Simulation summary

Q: What does DFT-r2SCAN give for ordered Sr0.2Ca0.8Pd (P4/mmm)?
A: The N_4d(EF) of Sr in states/(eV·Sr atom) is 0.40, the N_3d(EF) of Ca in states/(eV·Ca atom) is 0.26 and the N_4d(EF) of Pd in states/(eV·Pd atom) is 0.13.

Q: What does DFT-r2SCAN give for Zr2ZnP (Amm2)?
A: The formation energy per atom is -0.94 eV atom⁻¹.

Task: estimate the r2SCAN+U result for Sr10CoFe4Mo5O30 (P-1).
Answer: atomic volume 12.5 Å3/atom

Q: What does r2SCAN+rVV10 shifted to the HSE06 gap give for K4AgCl6 (P4/mnc)?
A: The refractive index extrapolated to infinite wavelength is 1.85, the high-frequency dielectric constant is 3.42, the refractive index at a wavelength of 589 nm is 2.18, the long-wavelength birefringence is 0.096, the optical anisotropy Δn (589 nm) is 0.036 and the direct absorption edge (α = 1 μm⁻¹) is 1.41 eV.

Task: estimate the DFT-r2SCAN result for Ca3Mg2Cu4 (C2/m).
Answer: ε2 at 3 eV excluding the intraband (Drude) term 3.7 and ε2 at 5 eV excluding the intraband (Drude) term 3.4

Q: What does DFT-r2SCAN give for MnNiGe (P-62m)?
A: The N_3d(EF) of Mn in states/(eV·Mn atom) is 0.48, the N_3d(EF) of Ni in states/(eV·Ni atom) is 0.53, the N_4s(EF) of Ge in states/(eV·Ge atom) is 0.032 and the N_4p(EF) of Ge in states/(eV·Ge atom) is 0.32.

Task: estimate the r2SCAN+rVV10 result for HfTeS4 (P2/m).
Answer: Bader volume averaged over Hf sites 12.4 Å^3, Bader volume averaged over Te sites 18.9 Å^3 and Bader volume averaged over S sites 27.7 Å^3

Q: What does DFT-r2SCAN give for Mg6AuBi2 (P-62m)?
A: The formation energy per atom is -0.36 eV atom⁻¹.